DFT results

pristine molybdenum (110) substrate, C atom (bonded to 3 H and Si; one of 3 alike) of intact adsorbed SiMe3(OEt), θ = 0.89 nm⁻² by r²SCAN ΔSCF on r²SCAN+rVV10 geometries (remark: its lab check passed, but had no case like this; the hole is probably overscreened in this small cell; a charge-transfer final state, so the main line may lie higher) → C 1s XPS peak position on a Fermi-referenced binding-energy scale calibrated with one measured line 285.46 eV
pristine tungsten (110) substrate, C atom (in CO; bonded to O, and to 3 W of the surface) of reacted W(CO)6 (split into C5O5W (on W) and CO (on W)), θ = 0.88 nm⁻² by PBEsol ΔSCF on r²SCAN+rVV10 geometries (remark: its lab check passed, but had no case like this; other products may be lower) → C 1s XPS peak position on a Fermi-referenced binding-energy scale calibrated with one measured line 284.99 eV
pristine iridium (111) substrate, C atom (bonded to H, O and 2 C) of intact adsorbed iPrOH, θ = 0.98 nm⁻² by r²SCAN ΔSCF on r²SCAN+rVV10 geometries → C 1s XPS peak position on a Fermi-referenced binding-energy scale calibrated with one measured line 285.99 eV
pristine ruthenium (0001) substrate, C atom (bonded to 3 H and N; one of 4 alike) of intact adsorbed SiMe2(NMe2)2, θ = 0.99 nm⁻² by RPBE ΔSCF on r²SCAN+rVV10 geometries (remark: its lab check passed, but had no case like this) → C 1s XPS peak position on a Fermi-referenced binding-energy scale calibrated with one measured line 285.69 eV
Si(100)-(2×1), with one OH and one H on each dimer, and every OH on the same side of the row, C atom (in C2H4O; bonded to 3 H and C) of reacted MeCHO (inserted into a surface Si-Si bond), coverage 0.85 per nm² by HSE06 ΔSCF on r²SCAN+rVV10 geometries (remark: other products may be lower) → C 1s XPS peak position on a binding-energy scale zeroed at the adsorbate-free surface's vacuum level and calibrated with one measured line 289.37 eV
amorphous Al2O3 with 7.2 OH per nm², C atom (in C12H33HfN4; bonded to 3 H and C; 1.1 Å above the adsorbate-free surface's top heavy atom) of reacted Hf(NEtMe)4 (turned into C12H33HfN4 (with H from the slab, on O)), coverage 0.45 per nm² by PBEsol ΔSCF on r²SCAN+rVV10 geometries (remark: its lab check passed, but had no case like this; one small patch, and a learned potential made the glass; the surface is metastable, as it has a lower form; other products may be lower) → C 1s XPS peak position on a binding-energy scale zeroed at the adsorbate-free surface's vacuum level and calibrated with one measured line 290.35 eV
pristine copper (111) substrate, C atom (bonded to H, 2 C and Hf; one of 10 alike) of intact adsorbed HfCp2Cl2, θ = 1.14 nm⁻² by RPBE ΔSCF on r²SCAN+rVV10 geometries (remark: its lab check passed, but had no case like this) → C 1s XPS peak position on a Fermi-referenced binding-energy scale calibrated with one measured line 284.82 eV
gaseous tris(acetylacetonato)iridium (Ir(acac)3), C atom (bonded to O and 2 C; one of 6 alike), isolated molecule by HSE06 ΔSCF on r²SCAN+rVV10 geometries (remark: its lab check passed, but lacked some of these elements) → C 1s BE (vs. E_vac, one-point calibration to experiment) 291.82 eV, C 1s binding energy shift relative to C bonded to 4 H in gas-phase CH4 0.98 eV
amorphous SiO2 with 4.1 Si-CH3 per nm², surface C atom (bonded to 3 H; 1.0 Å below the adsorbate-free surface's top heavy atom) beside reacted atomic F (bonded to the surface, from which CH3 came loose), coverage 0.69 per nm² by r²SCAN ΔSCF on r²SCAN+rVV10 geometries (remark: its lab check passed, but had no case like this; one small patch, and a learned potential made the glass; other products may be lower; less sure, as electrons probably drifted into a level that the hole pulls down; about the mean of a spin-split line) → C 1s XPS peak position on a binding-energy scale zeroed at the adsorbate-free surface's vacuum level and calibrated with one measured line 290.30 eV
OH/4H-SiC(0001) (1 OH on every top-layer Si), C atom (bonded to 3 H and O; one of 4 alike) of intact adsorbed Hf(OMe)4, θ = 1.02 nm⁻² by r²SCAN ΔSCF on r²SCAN+rVV10 geometries (remark: its lab check passed, but had no case like this; an idealized termination) → C 1s XPS peak position on a binding-energy scale zeroed at the adsorbate-free surface's vacuum level and calibrated with one measured line 290.57 eV, C 1s binding energy shift relative to the substrate peak 2.91 eV, initial-state component of the C 1s binding energy shift with respect to the substrate line 0.76 eV, ΔBE_final(C 1s) vs. substrate peak 2.15 eV
gaseous pentaethoxotantalum (Ta(OEt)5), C atom (bonded to 3 H and C; one of 5 alike), molecule in vacuo by PBEsol ΔSCF on r²SCAN+rVV10 geometries (remark: its lab check passed, but lacked some of these elements) → C 1s BE (vs. E_vac, one-point calibration to experiment) 290.33 eV, C 1s binding energy shift relative to C bonded to 4 H in gas-phase CH4 -0.51 eV
pristine tantalum (110) substrate, C atom (in C2H5O; bonded to 2 H, O and C) of reacted EtOH (split into C2H5O (on Ta) and H (on Ta)), θ = 0.81 nm⁻² by PBEsol ΔSCF on r²SCAN+rVV10 geometries (remark: other products may be lower) → C 1s XPS peak position on a Fermi-referenced binding-energy scale calibrated with one measured line 286.27 eV
non-crystalline HfO2 carrying 6.7 OH per nm² of surface, C atom (bonded to 3 C) of intact adsorbed benzaldehyde, θ = 0.84 nm⁻² by PBEsol ΔSCF on r²SCAN+rVV10 geometries (remark: its lab check passed, but had no case like this; one small patch, and a learned potential made the glass) → C 1s XPS peak position on a binding-energy scale zeroed at the adsorbate-free surface's vacuum level and calibrated with one measured line 290.16 eV
adsorbate-free cubic-phase TaN(100) with structural distortion, C atom (in C3H5O2; bonded to 2 H and 2 C) of reacted EtCOOH (split into C3H5O2 (on Ta) and H (on Ta)), θ = 0.65 nm⁻² by RPBE ΔSCF on r²SCAN+rVV10 geometries (remark: its lab check passed, but had no case like this; the thin slab distorts; the surface is metastable, as it has a lower form; the slab is probably too thin, so it may be 0.4 eV off; other products may be lower; the hole is probably overscreened in this small cell) → C 1s XPS peak position on a Fermi-referenced binding-energy scale calibrated with one measured line 286.33 eV
pristine RuAl(110), C atom (bonded to O and Cr; one of 2 alike) of intact adsorbed Cr(CO)6, θ = 1.00 nm⁻² by r²SCAN ΔSCF on r²SCAN+rVV10 geometries (remark: its lab check passed, but had no case like this; at best metastable, as a reacted form is lower) → C 1s XPS peak position on a Fermi-referenced binding-energy scale calibrated with one measured line 285.61 eV
a-Si3N4 with 4.3 NH2/nm² and 4.3 NH/nm², C atom (bonded to H, O and C, and to N of the surface) of intact adsorbed butanal, θ = 0.86 nm⁻² by PBEsol ΔSCF on r²SCAN+rVV10 geometries (remark: its lab check passed, but had no case like this; one small patch, and a learned potential made the glass; the surface is metastable, as it has a lower form; at best metastable, as a reacted form is lower) → C 1s XPS peak position on a binding-energy scale zeroed at the adsorbate-free surface's vacuum level and calibrated with one measured line 291.13 eV